Computed values

With DD-r2SCANH with spin-orbit coupling, we obtain for Be8Cl16Se10Sn5 in P-1, #2 an excess of the least direct gap over the band gap by DD-r2SCANH of 0.15 eV.
With DD-r2SCANH with spin-orbit coupling, we obtain for GaHgInS2Se2 in C2, #5 an excess of the least direct gap over the band gap by DD-r2SCANH of 0.00 eV.
With DD-r2SCANH with spin-orbit coupling, we obtain for RaZrS3 in Pnma an excess of the least direct gap over the band gap by DD-r2SCANH of 0.03 eV.
With DD-r2SCANH with spin-orbit coupling, we obtain for smirnite (Bi2O5Te) an excess of the least direct gap over the band gap by DD-r2SCANH of 0.00 eV.
With DD-r2SCANH, we obtain for Ca2C3 in C2/m an excess of the least direct gap over the band gap by DD-r2SCANH of 0.21 eV.
Calculations on P4S3 (phosphorus sesquisulfide) in Pnma, #62 with DD-r2SCANH yield an excess of the least direct gap over the band gap by DD-r2SCANH of 0.05 eV.
Calculations on Al2Te3 (aluminum telluride) in Cmc2_1, #36 with DD-r2SCANH with spin-orbit coupling yield an excess of the least direct gap over the band gap by DD-r2SCANH of 0.32 eV.
With DD-r2SCANH with spin-orbit coupling, we obtain for Sb8O9 in R3m an excess of the least direct gap over the band gap by DD-r2SCANH of 0.25 eV.